Computed values

formula & symmetry & system & functional & remark & result \\
\hline
non-crystalline In–Ga–Zn oxide with [In]:[Ga]:[Zn] = 5:1:3 & - & O atom (bonded to 3 In and 1 Zn; 2.77 Å from the defect) at an O vacancy holding one H (charge -1; as H on metal; the missing O was bonded to 3 In and 1 Zn; nearest metals In at 1.6 Å, In at 2.0 Å, Zn at 2.1 Å, In at 2.7 Å and In at 3.4 Å) & HSE06 on r2SCAN geometries & such values missed their lab check; a learned potential made the glass; it may ionize in a larger cell; metals trap two of the electrons, and in HSE06 such forms are almost never as stable as charge +1; the sign means little, as η is near 1 & C_Q(¹⁷O) 2.77 MHz \\
an O vacancy near the interface of amorphous HfO2 on amorphous SiO2 & - & 0.6 Å into the amorphous HfO2 from interface 2, total charge +2, reaction: H in the O vacancy + H on a nearby anion → the vacancy + H2 & r2SCAN + harmonic transition-state theory & one path at one site in one model; may include a change elsewhere in the stack; an end point may not be fully relaxed; the products have a lower arrangement; only H's modes are counted; no tunnelling; not checked against measurements & k$_{H}$/k$_{D}$ for the reverse reaction at 125 °C 1.7; k$_{H}$/k$_{D}$ for the reverse reaction at 400 °C 1.7 \\
diamond-structure Ge (Fd-3m) in which Ti replaces 0.781% of the atoms (N_Ti = 3.4×10²⁰ cm⁻³) & - & neutral dopants arranged periodically, fixed undoped r2SCAN cell, without spin-orbit interaction, E$_{c}$ evaluated at L & HSE06 on r2SCAN geometries & not checked against measurements & mean height above the valence-band top of the Ti d level resonant with the conduction band 1.27 eV; E$_{min}$ − E$_{VBM}$ for the Ti d level in the conduction band 0.95 eV; top of the Ti d states in the conduction band, measured from the valence band maximum 1.56 eV; occupancy of the Ti d level in the conduction band 0.0 %; Ti site-projected character of the CB-resonant Ti d state 50 % \\
F-terminated Ge(110) with one F per top-layer Ge atom & - & etch step (*Ge)(*GeF)2GeF + F(g) → (*Ge)(*GeF)GeF2 + *GeF• (F• breaking the Ge-Ge chain bond), 1.36 nm² surface cell & r2SCAN+rVV10 & - & length of the Ge–F bond formed in the reaction, in the product geometry 1.82 Å \\
the gas-phase protolysis TiCpCl3 + HI → TiCl3I + CpH & - & - & PW6B95-D3(BJ)//ωB97X-D3(BJ) & the same calculation in ωB97M-V missed its lab check on transition metals' reaction enthalpies & ΔH$_{rxn}$ at 298 K 46.1 kJ mol⁻¹ \\
In-Ga-O in the amorphous phase (In:Ga at. ratio 1:1) & - & random O atom, defects: none & r2SCAN with half a core hole & such values missed their lab check; a learned potential made the glass & mean of 64 site-resolved O K-edge NEXAFS onsets (threshold of 0.25 Mb, spectra broadened by 1 eV and calibrated to the experimental peak of ZnO) 532.03 eV; lower end of the range of oxygen K-edge onsets across 64 sites (defined at 0.25 Mb, 1 eV spectral broadening, energy axis calibrated with the measured ZnO peak) 530.78 eV; highest O K-edge XAS onset energy among 64 sites (at a cross section of 0.25 Mb, broadened by 1 eV, aligned to the experimental ZnO peak) 533.13 eV; 1σ spread in the O K-edge onset energy across 64 sites 0.52 eV; mean E$_{onset}$ at the O K edge (15 sites bonded to 2 In + 1 Ga, threshold 0.25 Mb, broadening 1 eV, calibrated to expt. ZnO peak) 531.76 eV; mean E$_{onset}$ at the O K edge (12 sites bonded to 2 In + 2 Ga, threshold 0.25 Mb, broadening 1 eV, calibrated to expt. ZnO peak) 532.27 eV \\
In-Zn-O in the amorphous phase (In:Zn at. ratio 1:2) & - & O atom (bonded to 1 In and 3 Zn; 3.03 Å from the defect) at an O vacancy (charge +2; the missing O was bonded to 2 In and 2 Zn; nearest metals In at 2.4 Å, In at 2.4 Å, Zn at 2.5 Å, Zn at 2.5 Å and Zn at 2.8 Å) & HSE06 on r2SCAN geometries & such values missed their lab check; a learned potential made the glass; includes a lasting rearrangement of the glass & C_Q(¹⁷O) 1.44 MHz \\
α-cristobalite SiO$_{2}$(101) slab with single (Q3) silanols at a coverage of 4.9 nm⁻² & - & C atom (in C2H8NSi; bonded to 3 H and N; one of 2 alike) of the adsorbed product of the step O-SiH(NMe2)2* → O-SiH2(NMe2)* + MeN=CH2 (earlier: SiH(NMe2)3 binds at O-H and loses NMe2 as HNMe2), adsorption density 0.61 nm⁻² & HSE06 ΔSCF on r2SCAN+rVV10 geometries & not checked against measurements; the product may have lower forms & C 1s XPS chemical shift vs. gas-phase SiH[N(CH3)2]3 (C bonded to 3 H and N) 0.27 eV \\
the reaction CH2N* → CH2* + N* on Al/Cu-terminated η2-CuAl(001) (axes b < c < a) & - & - & rev-vdW-DF2 & a structure isn't fully relaxed & C-N bond length in the transition state (breaking bond) 2.47 Å; modulus of the imaginary harmonic frequency of the transition structure on a rigid slab 203 cm^-1; net Bader charge of the adsorbate at the transition state -2.41 e; change in forward activation energy on including zero-point energy -0.13 eV \\
TaSi2 & P6222 & C trapped at a vacancy of Ta & PBEsol on rescaled r2SCAN geometries & not checked against measurements & log10 of the vacancy-to-host-atom ratio at which half of the carbon is trapped at 100 °C -15.0; log10 of the vacancy-to-host-atom ratio at which half of the carbon is trapped at 400 °C -8.7; log10 of the vacancy-to-host-atom ratio at which half of the carbon is trapped at 800 °C -5.8 \\
the reaction OCHCH2CO* → OCCH2CO* + H* on Ir(100) & - & - & RPBE//rev-vdW-DF2 & not checked against measurements & energy of reaction with all species adsorbed separately -0.50 eV \\
SiHI$_{2}$ adsorbate on RuSi(110) in the CsCl structure, terminated by both Ru and Si, carrying 10.3 preadsorbed Si per nm² & - & surface cell area 0.97 nm² & optB88-vdW//rev-vdW-DF2 & the same calculation in rev-vdW-DF2 missed its lab check on clean surfaces & formation energy referenced to gas-phase HI, SiH$_{4}$ and H$_{2}$ -2.58 eV; shift in adsorption energy vs. the clean surface (positive if weaker) 0.86 eV \\
amorphous In-Ga-Zn oxide (In:Ga:Zn = 2:1:1) & - & O atom (bonded to 1 In and 2 Ga; 3.07 Å from the defect) at interstitial H (charge +1; as a hydroxyl; nearest metals Ga at 2.3 Å, In at 2.6 Å, In at 2.8 Å, Ga at 3.1 Å and In at 3.2 Å) & HSE06 on r2SCAN geometries & such values missed their lab check; a learned potential made the glass; includes a lasting rearrangement of the glass & C_Q(¹⁷O) 6.02 MHz \\
In-Ga-O in the amorphous phase (In:Ga at. ratio 3:1) & - & In atom (bonded to 5 O at 2.09 to 2.22 Å) (the higher in coupling of 2 such), defect-free, melt-quenched sample 6 & HSE06 on r2SCAN geometries & such values missed their lab check, which had only other elements; a learned potential made the glass & ¹¹⁵In NMR quadrupolar coupling parameter C_Q 208 MHz \\
NH$_{2}$/NH-terminated β-Si$_{3}$N$_{4}$(0001) (6.0 NH$_{2}$ nm⁻², 6.0 NH nm⁻²) & - & gain peak (mostly the N-H stretch of hydrogen-bonded NH bonded to two B and Si) in the infrared difference spectrum (after less before, reacting groups only, field normal to the surface, 20 cm-1 line width) of the step N-H* + B2H6 → N-B2H5* + H2, cell area 1.5 nm² & r2SCAN+rVV10 & not checked against measurements; the product may have lower forms & IR intensity increase ΔI per cell, as one line of the same peak height 75 km/mol \\
rock-salt CaO with 1 Be for Ca in 16 formula units & - & stress-free, space group R3m, pseudocubic axes a ≤ b ≤ c & r2SCAN+rVV10 & this method missed its lab check & ω$_{soft}$ (E ∥ a) 274 cm^-1; soft TO mode frequency for E ∥ b 274 cm^-1; soft-mode frequency ω$_{s}$ in the c direction 274 cm^-1; soft-mode dielectric strength normalised to the sum over all polar phonons (E ∥ a) 0.17; soft-mode fraction of the ionic dielectric constant along b 0.17; fraction of the c-axis ionic permittivity due to the soft mode 0.17 \\
nitrogen-doped t-HfO$_{2}$ (P42/nmc), anion-site dopant fraction 3.12%, compensating oxygen-vacancy fraction 1.56% of O sites & - & pseudomorphic to the polar phase's (001) plane biaxially strained by 0%, adopting its own minimum-energy orientation, Hf$_{32}$O$_{61}$N$_{2}$ cell & GGA-PBEsol & the same calculation in r2SCAN+rVV10 missed its lab check; the tetragonal cell is distorted, and is tetragonal only on average & one third of the trace of the static dielectric tensor at fixed strain 29.4; clamped out-of-plane static dielectric constant with the c axis lying in the film plane 30.9; smallest principal component of the clamped static dielectric tensor 21.2; intermediate principal static dielectric constant at constant strain 30.3; highest principal static k value at fixed strain 36.7 \\
HCl-mediated Zn–Te bond scission in the ZnTe model cluster Zn(OH)(H$_{2}$O)$_{2}$-TeH in water & - & 3 extra explicit H2O, [preassociated etchant] = 1 M, via initial coordination of the entering group to the metal & LC-ωPBE-D3(BJ)/SMD//B3LYP-D4 & this method missed its lab check; includes the metal's uptake of water; the metal may hold too few waters & ΔG of the reactant complex vs. separated reactants (25 °C) -56.1 kJ mol⁻¹; activation free energy from the separated reactants to the first transition state (Zn–Cl bond formation) at 25 °C -37.4 kJ mol⁻¹; intermediate free energy referenced to the free reactants (bond not yet broken, entering group other than water bonded to the metal, 25 °C) -75.6 kJ mol⁻¹; free energy of the product complex with respect to the isolated reactants at 25 °C -35.1 kJ mol⁻¹ \\
corundum (aluminum(III) oxide) & - & scandium substituting for aluminum, q = -1, spin 1/2, defects at 1×10²⁶ m⁻³, phonon-electron scattering omitted, mean over crystal directions & r2SCAN + T-matrix and Boltzmann transport & this method missed its lab check on dopants that give free carriers; leaves out scattering by the defect's spin or reorientation & LTC at room temperature with the defect modelled solely by its mass difference ΔM 38.0 W/(m K) \\
MgO & Fm-3m & F on O's site next to F on O's site, charge +1, spin 1/2, about D2h symmetry, nucleus: O with 6 Mg at 2.02 to 2.14 Å, 2.02 Å from the atom with the most spin, mean of 4 alike & r2SCAN on HSE06 geometries & this charge is never the stable one; the sign means little, as η is near 1 & quadrupolar coupling constant χ of oxygen-17 -0.28 MHz \\
the product complex of the gas-phase ligand exchange Sc(N(CH3)2)3 + SiH2Cl2 → Sc(N(CH3)2)2Cl + SiH2ClN(CH3)2 & - & singlet & PBE0-D3(BJ)//ωB97X-D3(BJ) & not checked against measurements & enthalpy change from the free reactants at 298 K -227.0 kJ mol⁻¹ \\
fluorinated anatase TiO$_{2}$(101) (10.3 F nm⁻²) & - & reaction TiH3* + F* → Ti vacancy + TiH3F(g) at a top Ti atom (originally bonded to 4 O and 2 F), 1.16 nm² surface cell & HSE06-D3(BJ)//r2SCAN+rVV10 & not checked against measurements; a state may be metastable & energy cost of releasing the etch product from the surface into the gas phase 4.14 eV \\
TaN & P-62m & Ag migration by the interstitial mechanism & r²SCAN & - & Bader charge on Ag at the saddle point 0.05 e; transition-state silver magnetic moment 0 μB; relaxation volume at the saddle point 27.1 Å3; closest Ag-N contact in the saddle-point configuration 2.01 Å; closest Ag-Ta contact in the saddle-point configuration 2.40 Å \\
surface reaction SiH$_{2}$Cl$_{2}$(a) → SiHCl$_{2}$(a) + H(a) on the Si termination of NbSi$_{2}$(10$\bar{1}$2) in the presence of 13.7 preadsorbed Si atoms per nm² & - & surface cell area 1.53 nm² & r2SCAN+rVV10//rev-vdW-DF2 & the same calculation in rev-vdW-DF2 missed its lab check on clean surfaces' barriers; the layer has a lower arrangement that the search missed; the surface itself rearranges; it binds differently on the clean surface & change in transition-state energy from the clean surface, with both energies relative to the gas 1.09 eV \\